Simulation summary

r2SCAN+rVV10 gives wurtzite Al0.75Sc0.25N with Zn on 4.17% of the cation sites and Zr on 4.17% of the cation sites (stress-free, one quasi-random Al32Sc12Zr2Zn2N48 cell) a cell volume per cation of 22.94 Å3, a ratio of the c to the a lattice parameter of 1.543 and a ū (cell-averaged internal parameter) of 0.3925.